Calculations on a nearest-neighbor N_Si–Pt_Si pair in Si (charge 0, spin 1/2, about C1 symmetry, nucleus: Si with 3 Si at 2.35 to 2.36 Å and 1 Pt at 2.37 Å, 2.37 Å from the atom with the most spin) with HSE (remark: this charge is never the stable one; the isotropic part lacks core polarization) yield an eigenvalue of A(²⁹Si) closest to zero of -124 MHz, an intermediate-magnitude principal value of the ²⁹Si hyperfine tensor of -126 MHz and a largest-magnitude principal value of the ²⁹Si hyperfine tensor of -184 MHz.